Computed values

CCSD(T)//ωB97X-D3(BJ) gives gaseous AlH2(OH) (name: dihydrido(hydroxo)aluminium) (remark: not checked against measurements; the ion is at best metastable) an adiabatic electron affinity of 0.05 eV and an anion vertical detachment energy of 0.77 eV.
LAK on r2SCAN geometries predicts that an In atom (neighbours O at 2.11, 2.14, 2.31, 2.41 and 2.57 Å; nearest metal Zn at 3.01 Å; 1.86 Å from the defect) with the most spin in its sphere at an O vacancy (charge +1; the missing O was bonded to 2 In, 1 Ga and 1 Zn; nearest metals In at 1.9 Å, Zn at 2.2 Å, In at 2.4 Å, Ga at 2.6 Å and Ga at 3.7 Å) in amorphous indium gallium zinc oxide with an atomic ratio of In:Ga:Zn = 2:3:1 (remark: a learned potential made the glass; it may ionize in a larger cell; this form is never the stable one in HSE06) has a net s spin on the atom (in its PAW sphere) of 0.200 electrons, a net p spin on the atom (in its PAW sphere) of 0.080 electrons and a net d spin on the atom (in its PAW sphere) of -0.004 electrons.
r2SCAN+rVV10 gives hexagonal wurtzite AlN containing indium on 16.7% of cation sites, arranged as whole columns along [0001] (stress-free Al40In8N48 supercell, lowest-barrier unconstrained polarization reversal pathway found in 48 f.u.) (remark: not checked against measurements) a switching barrier of 99.0 meV per formula unit.
ωB97M-V/SMD//B3LYP-D4 gives the aqueous cleavage of the Si-C bond of Si(OH)3-C(SiH3)3 (a cluster model of SiC or SiCO) by HF (3 further explicit waters, etchant at 1 mol/L, associative path) (remark: this method missed its lab check; rough, as its top isn't a saddle) a gas-phase electronic part of the Gibbs energy barrier at 25 °C of 96.1 kJ/mol, a continuum solvation part of the Gibbs energy barrier at 25 °C of -38.8 kJ/mol, a zero-point part of the Gibbs energy barrier at 25 °C of 3.2 kJ/mol, a thermal enthalpy part of the Gibbs energy barrier at 25 °C of 0.1 kJ/mol and an entropic (-TΔS) part of the Gibbs energy barrier at 25 °C of 48.0 kJ/mol.
DLPNO-CCSD(T)/CBS//B3LYP-D4 plus ωB97M-V/SMD solvation with no outer waters and a literature proton hydration energy gives the aqueous equilibrium [MoOF5]⁻ + H2O ⇌ [MoOF5(OH)]²⁻ + H⁺ (remark: the same calculation in ωB97M-V/SMD missed its lab check; the method's mean absolute error on like measurements is 4.4 log units) a pKa at 25 °C of 14.2.
HSE06 gives Cu_{C} in diamond (carbon) (Δμ_i = 0 for all elements, relative to the elemental phases) (remark: not checked against measurements) a formation energy with Fermi level in mid gap of 9.63 eV, a most stable charge with Fermi level in mid gap of 0.00 e, a formation energy with Fermi level at valence band top (charge +1) of 8.85 eV, a formation energy with Fermi level at valence band top (charge 0) of 9.63 eV, a formation energy with Fermi level at valence band top (charge -1) of 12.38 eV and a formation energy with Fermi level at valence band top (charge -2) of 16.37 eV.
r2SCAN on HSE06 geometries predicts that the V_{O}–Ti_{Hf} complex in baddeleyite-type hafnium(IV) oxide (charge +1, spin 1/2, on the O site with 3 Hf at a mean 2.08 Å, about C1 symmetry, nucleus: Hf with 6 O at 2.00 to 2.21 Å, 3.56 Å from the atom with the most spin) has a net spin on the atom (in its Voronoi cell) of 0.031 electrons.
r2SCAN+rVV10 predicts that the etch step (*Ge)2(*SiH)GeF + HF(g) + H2O(g) → (*Ge)2GeF2 + *SiH2 + H2O(g) (HF breaking the Ge-Si dimer bond, with H2O as the proton's relay) on Si0.5Ge0.5(100)-2×1 capped with one H per dimer atom (simulation cell with a 1.22 nm² cross-section parallel to the surface) (remark: one random arrangement of the alloy) has a Ge-F distance at the transition state (a bond that the reaction forms) of 1.90 Å, a O-H distance at the transition state (a bond that the reaction forms) of 1.11 Å, a Si-H distance at the transition state (a bond that the reaction forms) of 2.24 Å, a F-H distance at the transition state (a bond that the reaction breaks) of 1.24 Å, a O-H distance at the transition state (a bond that the reaction breaks) of 1.01 Å and a Ge-Si distance at the transition state (a bond that the reaction breaks) of 3.26 Å.
ωB97M-V//ωB97X-D3(BJ) predicts that gaseous CoCp(CO)(NH3) (name: ammine(carbonyl)(cyclopentadienyl)cobalt) (remark: not checked against measurements; a ground state's spin is unsure; spin-contaminated) has an adiabatic electron affinity (the anion is in loosely held pieces) of 0.54 eV.
r2SCAN gives the 9 O atoms (those within 4 Å of the defect) at an O vacancy holding one H (charge -1; as H on metal; the missing O was bonded to 2 In and 2 Zn; nearest metals Zn at 1.6 Å, Zn at 2.2 Å, In at 2.3 Å, In at 2.6 Å and Zn at 3.1 Å) in InGaZnO4 (amorphous) (remark: not checked against measurements; a learned potential made the glass; it may ionize in a larger cell; metals trap two of the electrons, and in HSE06 such forms are almost never as stable as charge +1; includes a lasting rearrangement of the glass; without the cell's charged background, about 0.2 eV higher per unit of positive charge) a mean initial-state O 1s binding-energy shift (relative to the same atoms without the defect) of 0.01 eV.
r2SCAN+rVV10 predicts that an unsupported 6-cation-layer ZrO2 (001) slab cleaved from the antipolar Pbca phase (clean surfaces, biaxial strain ε = +1.5%, indices of the 10.1 × 5.3 × 5.1 Å bulk cell) (remark: not checked against measurements) has a spacing between cation layers 1 and 2 (counted from the surface, mean of both faces) of 2.533 Å, a spacing between cation layers 2 and 3 (counted from the surface, mean of both faces) of 2.538 Å and a spacing between cation layers 3 and 4 (counted from the surface, mean of both faces) of 2.549 Å.
B2GP-PLYP-D3(BJ)//ωB97X-D3(BJ) predicts that the gas-phase dissociative electron attachment e⁻ + Mo(EtCp)(CO)(NO) → Mo(CO)(NO) + EtCp⁻ (remark: not checked against measurements; the double hybrid and the other functionals disagree; a ground state's spin is unsure; spin-contaminated) has a thermochemical threshold energy at 0 K of 3.96 eV.
a collision-limit estimate on r2SCAN-D4//PBE0-D3(BJ) predicts that the gas-phase reaction CuF2 → CuF + F (remark: not checked against measurements; the program warned about an electronic state) has a log10 of an upper bound on the high-pressure rate constant in s⁻¹ (200 °C) of -26.0, a log10 of an upper bound on the high-pressure rate constant in s⁻¹ (300 °C) of -18.5 and a log10 of an upper bound on the high-pressure rate constant in s⁻¹ (400 °C) of -13.3.
HSE06 gives monoclinic P21/c ZrO2 with 3.12% Sn substitution on the cation sublattice and 3.12% uncompensated vacancies on the O sublattice (fully relaxed, single Zr31SnO62 SQS) (remark: not checked against measurements) a mean static permittivity (at fixed strain) of 19.7, a mean optical permittivity of 4.73, a lowest principal static permittivity (at fixed strain) of 16.8, a middle principal static permittivity (at fixed strain) of 20.5 and a highest principal static permittivity (at fixed strain) of 21.7.
RPBE on r2SCAN geometries gives Ge_{Ru} in cubic ruthenium monoaluminide (Pm-3m) (Δμ_i ≤ 0 and vacancy E_f ≥ 0 as the only bounds on the rich limits, no limits from other compounds) (remark: not checked against measurements) a solution energy (Ru-rich, Ge from bulk Ge) of 0.94 eV and a solution energy (Al-rich, Ge from bulk Ge) of -0.33 eV.
r2SCAN+rVV10 with PBEsol's Born charges and ε∞ gives perovskite BaTiO3 with 1 Sc_Ti and 1 Ta_Ti substitutions in 8 formula units (Cm symmetry, lowest in energy of the configurations tested, zero-stress cell, axes a_pc ≤ b_pc ≤ c_pc, single domain at constant strain and 0 K) (remark: this method missed its lab check; the cell is polar, so this may be a frozen ferroelectric's response) a lowest principal static permittivity of 27.5, a middle principal static permittivity of 60.5 and a highest principal static permittivity of 68.5.
transition-state theory on ωB97M-V//r2SCAN+rVV10 gives the reaction Mo(CO)6 → MoC6O6(NH2)* (in which the surface's Si-N bond parts, with what it took from the surface in brackets) at a full inhibitor layer of trichloro(propyl)silane (bound by Si(nPr)Cl3 + H* → SiC3H7Cl2* + HCl; 2.6 per nm²) on amorphous Si3N4 with 4.3 NH2 and 4.3 NH per 100 Å² of surface (cell footprint 1.16 nm², gas pressure set to 10 Pa) (remark: not checked against measurements; a higher saddle may lie on the way; an unconfirmed saddle; its edge-sharing tetrahedra may be unusually reactive; one patch of a glass that a learned potential made; the slab has a lower form; with estimated vibrations) a log10 of the rate constant of the reaction from the adsorbed state in s⁻¹ (250 °C) of -20.6.
LC-ωPBE-D3(BJ)/SMD//B3LYP-D4 gives the aqueous GeCl3-OGeH3 + HF + H3O⁺ reaction (Ge–O cleavage, GeO2 cluster model) (with 3 extra water molecules treated explicitly, 1 mol L⁻¹ preassembled etchant, via an associative pathway) (remark: this method missed its lab check) a Gibbs energy barrier at 25 °C (largest rise from the reactants or any minimum reached first) of 53.7 kJ/mol and a log10 of the Eyring rate per bond in s⁻¹ (25 °C, 1 mol/L of preassociated etchant) of 3.4.
ωB97M-V/SMD//B3LYP-D4 gives the fifth transition state in the aqueous cleavage of the Si-N bond of Si(NH2)2(OH)-NHSiH3 (a cluster model of silicon nitride) by H2SO4 (3 further explicit waters, etchant at 1 mol/L, its parts already together, associative path; at this point: Si-O forms) a Si-N Wiberg bond order (bond to the leaving group) of 0.53, an intrinsic atomic orbital charge on the central Si of 1.79 e, an intrinsic atomic orbital charge on the leaving N of -0.94 e and a Si-O Wiberg bond order (forming bond) of 0.11.
DD-PBE0 predicts that one Cl atom replacing one O atom in amorphous In-Ga-Zn oxide (In:Ga:Zn atomic ratio 5:1:3) (O site with d(O–Zn) = 1.99 Å and d(O–In) = 2.05, 2.09 Å in the defect-free cell, ε_F at CBM, μ = ½E(Cl2) and ½E(O2)) (remark: a learned potential made the glass; not checked against measurements; one site in one model) has a formation energy (charge +1) of 1.29 eV.
PBEsol gives rock-salt MgO with 4 Be for Mg in 16 formula units (one quasi-random cell, (111) film at 0% biaxial strain, space group P1, pseudocubic axes a ≤ b ≤ c) (remark: the same calculation in r2SCAN+rVV10 missed its lab check; for one orientation of the dopants; r2SCAN+rVV10 missed a lab check of how strain shifts anatase's soft mode) a soft-mode frequency along a of 383 cm-1, a soft-mode frequency along b of 383 cm-1, a soft-mode frequency along c of 424 cm-1, a soft-mode share of the ionic permittivity along a of 0.08, a soft-mode share of the ionic permittivity along b of 0.10 and a soft-mode share of the ionic permittivity along c of 0.06.
r2SCAN+rVV10 predicts that fully dehydroxylated, siloxane-bridged α-quartz SiO2(0001) following uptake of 2.8 HF/nm² on the clean surface (simulation cell with a 1.44 nm² cross-section parallel to the surface) (remark: a rebuilt layer, which a real surface needn't reach) has a number of broken back bonds in the cell of 4.
LDA predicts that polar orthorhombic (Pca21) Hf0.5Zr0.5O2 with Ge on 3.12% of the cation sites and Ti on 3.12% of the cation sites (stress-free, one quasi-random Hf15Zr15GeTiO64 cell) (remark: not checked against measurements) has a lattice constant a of 5.199 Å, a lattice constant b of 4.977 Å and a lattice constant c of 5.002 Å.
PBE0-D3(BJ)//ωB97X-D3(BJ) predicts that the gas-phase dissociative electron attachment e⁻ + AlMe2(CH2SiMe3) → AlMe(CH2SiMe3) + CH3⁻ (remark: not checked against measurements) has a thermochemical threshold energy at 0 K of 3.47 eV.
PBEsol ΔSCF on r2SCAN geometries predicts that the F_{i}–B_{Ga} complex in wurtzite gallium mononitride (charge -1, atom: N with 1 B at 1.63 Å and 3 Ga at 1.93 to 2.01 Å, 1.6 Å from the defect) (remark: such values missed their lab check) has a core-level N 1s binding-energy shift (relative to the perfect crystal) of -0.15 eV.
PBEsol (partly with r2SCAN force constants) + T-matrix and Boltzmann transport predicts that O_{As} in zinc blende gallium monoarsenide (defects of charge +1 at 1×10²⁰ cm⁻³, 300 K, single-mode relaxation time approximation, no scattering by free electrons or holes) (remark: the same calculation in r2SCAN missed its lab check on dopants that give free carriers; the defect's scattering is probably a little low) has a phonon frequency (below which 50% of the heat is carried) of 1.3 THz and a phonon mean free path (below which 50% of the heat is carried) of 92 nm.
ωB97M-V//ωB97X-D3(BJ) gives gaseous HfF3(NCMe) (name: (acetonitrile)trifluorohafnium) (remark: not checked against measurements) an adiabatic electron affinity of 1.19 eV.
r2SCAN+rVV10 predicts that near-interface regular Hf–O bond, a-HfO2 on a-InGa3Zn2O8 (3.0 Å into the amorphous HfO2 from interface 1, total charge 0, reaction: among the atoms of Hf-O + HF, a step that breaks O-Hf, O-H, O-Hf, O-Hf, Hf-O, Hf-O and Hf-F and forms Zn-O, O-Hf, O-Hf, O-Hf, O-Hf, O-Hf, O-H, Hf-F, Hf-O, Hf-F and Hf-O) (remark: one path at one site in one model; a more direct path may be much lower; may include a change elsewhere in the stack; more than one step, with one saddle converged; not checked against measurements) has a forward barrier of 1.08 eV and a reverse barrier of 1.05 eV.
PBEsol gives monoclinic (P21/c) ZrO2 with Be on 3.12% of the cation sites and compensating vacancies on 1.56% of the O sites (clamped to the polar phase's (111) plane at 0% biaxial strain, in its own lowest orientation, one quasi-random Zr31BeO63 cell) (remark: not checked against measurements; the monoclinic phase is strongly distorted) a shortest edge of the pseudocubic cell of 5.099 Å, a middle edge of the pseudocubic cell of 5.173 Å and a longest edge of the pseudocubic cell of 5.365 Å.
optB88-vdW//rev-vdW-DF2 gives the reaction Co(Cp)* → Co* + (Cp)* on Al/Co-terminated CoAl(110) (remark: this method puts whole depositions too far uphill; the program warned about an electronic state) a reaction energy (each species adsorbed separately) of 0.83 eV.
rev-vdW-DF2 gives Mg-doped Ru(0001) (one substitutional dopant, site 2.1 Å below the surface) a height of Mg above the clean surface's top atoms of -2.07 Å, a displacement of Mg from the lattice site of 0.01 Å, a distance from Mg to the nearest Ru of 2.64 Å, a Bader charge of Mg of 1.50 e and a largest displacement of a host atom of 0.05 Å.
PBE0-D3(BJ)//ωB97X-D3(BJ) predicts that the dipolar dissociation (DD) channel e⁻ + HfClBr2 → Br⁻ + [HfClBr]⁺ + e⁻ (gas phase) (remark: not checked against measurements) has a thermochemical threshold energy at 0 K of 8.65 eV.